r2SCAN-D4/SMD//B3LYP-D4 with 12 explicit outer waters predicts that the dissociation of [Hf(C<sub>4</sub>H<sub>4</sub>O<sub>6</sub>)(H<sub>2</sub>O)<sub>6</sub>]²⁺ into [Hf(C<sub>4</sub>H<sub>3</sub>O<sub>6</sub>)(H<sub>2</sub>O)<sub>5</sub>]⁺, H<sub>2</sub>O and H⁺ in water (ligand, in any protonation state: L-tartrate) (remark: the same calculation in ωB97M-V/SMD missed its lab check; the method's mean absolute error on like measurements is 2.6 log units) has an acidity constant pK_a at 25 °C of -4.0.